{"formula": "low-density non-crystalline InGaZnO4 (mass density 4.75 g/cm³)", "case": "O atom (neighbours In at 2.11 Å (which has 5 O), In at 2.14 Å (5 O), In at 2.26 Å (5 O)), defect-free, quenched sample 1, 1 eV broadening, energy scale calibrated to ZnO's measured peak", "xc": "LAK with a full core hole on r2SCAN geometries", "remark": "such values missed their lab check; a learned potential made the glass", "O K-edge onset energy (σ = 0.25 Mb) [eV]": 530.65, "center of gravity of the O K-edge absorption from 528 to 548 eV [eV]": 537.89, "position of the 1st of 2 absorption peaks at the O K edge [eV]": 531.9, "O K-edge NEXAFS peak energy (2nd peak out of 2) [eV]": 538.3}
{"formula": "a-InZnO (In:Zn = 1:1)", "case": "O atom (neighbours In at 2.01 Å (which has 5 O), In at 2.12 Å (5 O), In at 2.12 Å (6 O)), defect-free, quenched sample 4, 1 eV broadening, energy scale calibrated to ZnO's measured peak", "xc": "LAK with a full core hole on r2SCAN geometries", "remark": "such values missed their lab check; a learned potential made the glass", "O K-edge onset energy (σ = 0.25 Mb) [eV]": 531.35, "center of gravity of the O K-edge absorption from 528 to 548 eV [eV]": 538.15, "position of the 1st of 3 absorption peaks at the O K edge [eV]": 533.0, "O K-edge NEXAFS peak energy (2nd peak out of 3) [eV]": 537.7, "oxygen K-edge NEXAFS peak position (3rd peak out of 3) [eV]": 542.2}
{"formula": "amorphous In2O3", "case": "O atom (neighbours In at 2.10 Å (which has 5 O), In at 2.17 Å (5 O), In at 2.27 Å (5 O), In at 2.39 Å (6 O); 2.72 Å from the defect) at an O vacancy (charge 0; the missing O was bonded to 4 In; nearest metals In at 2.0 Å, In at 2.0 Å, In at 2.4 Å, In at 2.7 Å and In at 4.0 Å), 1 eV broadening, energy scale calibrated to ZnO's measured peak", "xc": "r2SCAN with a full core hole", "remark": "such values missed their lab check; a learned potential made the glass; it may ionize in a larger cell", "O K-edge onset energy (σ = 0.25 Mb) [eV]": 531.36, "center of gravity of the O K-edge absorption from 528 to 548 eV [eV]": 537.94, "position of the 1st of 3 absorption peaks at the O K edge [eV]": 533.4, "O K-edge NEXAFS peak energy (2nd peak out of 3) [eV]": 538.0, "oxygen K-edge NEXAFS peak position (3rd peak out of 3) [eV]": 544.8}
{"formula": "amorphous In-Ga-Zn oxide (In:Ga:Zn = 5:1:3)", "case": "O atom (neighbours Ga at 1.83 Å (which has 5 O), In at 2.10 Å (5 O), In at 2.16 Å (4 O); 3.34 Å from the defect) at an O vacancy (charge 0; the missing O was bonded to 3 In and 1 Zn; nearest metals In at 1.7 Å, In at 1.8 Å, In at 2.7 Å, Zn at 2.7 Å and In at 3.6 Å), 1 eV broadening, energy scale calibrated to ZnO's measured peak", "xc": "LAK with a full core hole on r2SCAN geometries", "remark": "such values missed their lab check; a learned potential made the glass", "O K-edge onset energy (σ = 0.25 Mb) [eV]": 531.63, "center of gravity of the O K-edge absorption from 528 to 548 eV [eV]": 538.43, "position of the 1st of 3 absorption peaks at the O K edge [eV]": 535.3, "O K-edge NEXAFS peak energy (2nd peak out of 3) [eV]": 538.4, "oxygen K-edge NEXAFS peak position (3rd peak out of 3) [eV]": 544.9}
{"formula": "amorphous indium gallium zinc oxide with an atomic ratio of In:Ga:Zn = 2:1:1", "case": "O atom (neighbours In at 2.05 Å (which has 4 O), Zn at 2.10 Å (5 O), In at 2.24 Å (6 O), In at 2.29 Å (6 O)), defect-free, quenched sample 3, 1 eV broadening, energy scale calibrated to ZnO's measured peak", "xc": "LAK with a full core hole on r2SCAN geometries", "remark": "such values missed their lab check; a learned potential made the glass", "O K-edge onset energy (σ = 0.25 Mb) [eV]": 531.24, "center of gravity of the O K-edge absorption from 528 to 548 eV [eV]": 538.16, "position of the 1st of 3 absorption peaks at the O K edge [eV]": 532.9, "O K-edge NEXAFS peak energy (2nd peak out of 3) [eV]": 538.0, "oxygen K-edge NEXAFS peak position (3rd peak out of 3) [eV]": 539.5}
{"formula": "amorphous Ga2O3", "case": "O atom (neighbours Ga at 1.84 Å (which has 4 O), Ga at 1.89 Å (4 O), Ga at 2.01 Å (6 O)), defect-free, quenched sample 3, 1 eV broadening, energy scale calibrated to ZnO's measured peak", "xc": "r2SCAN with a full core hole", "remark": "such values missed their lab check; a learned potential made the glass", "O K-edge onset energy (σ = 0.25 Mb) [eV]": 532.73, "center of gravity of the O K-edge absorption from 528 to 548 eV [eV]": 538.90, "position of the 1st of 4 absorption peaks at the O K edge [eV]": 534.8, "O K-edge NEXAFS peak energy (2nd peak out of 4) [eV]": 536.9, "oxygen K-edge NEXAFS peak position (3rd peak out of 4) [eV]": 538.7, "O K-edge XANES peak energy (peak 4 of 4) [eV]": 545.2}
{"formula": "amorphous indium gallium zinc oxide with an atomic ratio of In:Ga:Zn = 1:3:2", "case": "O atom (neighbours Zn at 1.93 Å (which has 5 O), In at 2.10 Å (6 O), In at 2.12 Å (6 O)), defect-free, quenched sample 3, 1 eV broadening, energy scale calibrated to ZnO's measured peak", "xc": "LAK with a full core hole on r2SCAN geometries", "remark": "such values missed their lab check; a learned potential made the glass", "O K-edge onset energy (σ = 0.25 Mb) [eV]": 531.19, "center of gravity of the O K-edge absorption from 528 to 548 eV [eV]": 538.16, "position of the 1st of 4 absorption peaks at the O K edge [eV]": 532.8, "O K-edge NEXAFS peak energy (2nd peak out of 4) [eV]": 536.9, "oxygen K-edge NEXAFS peak position (3rd peak out of 4) [eV]": 539.8, "O K-edge XANES peak energy (peak 4 of 4) [eV]": 543.4}
{"formula": "a-InZnO (In:Zn = 1:3)", "case": "O atom (neighbours Zn at 1.92 Å (which has 4 O), Zn at 2.04 Å (4 O), Zn at 2.06 Å (5 O), In at 2.20 Å (5 O)), defect-free, quenched sample 3, 1 eV broadening, energy scale calibrated to ZnO's measured peak", "xc": "LAK with a full core hole on r2SCAN geometries", "remark": "such values missed their lab check; a learned potential made the glass", "O K-edge onset energy (σ = 0.25 Mb) [eV]": 531.75, "center of gravity of the O K-edge absorption from 528 to 548 eV [eV]": 538.68, "position of the 1st of 3 absorption peaks at the O K edge [eV]": 534.1, "O K-edge NEXAFS peak energy (2nd peak out of 3) [eV]": 541.1, "oxygen K-edge NEXAFS peak position (3rd peak out of 3) [eV]": 545.4}